| crystal | space group | method | result |
|---|---|---|---|
| triclinic GdAgHg6Cd4Te4Se8 | P1 | r2SCAN+rVV10 | density 6.84 g/cm³; energy above competing phases 100 meV/atom; cohesive energy 2.49 eV/atom |
| tetragonal InAlP2 | I-42d | DFT-r2SCAN | density 3.70 g/cm³; energy above competing phases 0 meV/atom; cohesive energy 3.76 eV/atom |
| tetragonal Cu3NbO4 | I-42m | DFT-r2SCAN | density 5.84 g/cm³; energy above competing phases 203 meV/atom; cohesive energy 5.02 eV/atom |
| trigonal Ga2AlGe3As3O18 | P312 | r2SCAN+rVV10 | density 5.97 g/cm³; cohesive energy 4.90 eV/atom |
| trigonal Ni2GeTe | P3m1 | DFT-r2SCAN | density 7.50 g/cm³; energy above competing phases 27 meV/atom; cohesive energy 4.09 eV/atom; states at Fermi level 0.47 per eV per atom |
| trigonal Zr4C2SCl3 | P-3m1 | DFT-r2SCAN | density 4.62 g/cm³; energy above competing phases 35 meV/atom; cohesive energy 6.16 eV/atom; states at Fermi level 0.26 per eV per atom |
| Ta2VN5 | Cmcm | DFT-r2SCAN | density 8.22 g/cm³; energy above competing phases 171 meV/atom; cohesive energy 6.58 eV/atom |
| orthorhombic Li6MgTe4 | Cmcm | r2SCAN+rVV10 | density 3.47 g/cm³; energy above competing phases 25 meV/atom; cohesive energy 3.09 eV/atom |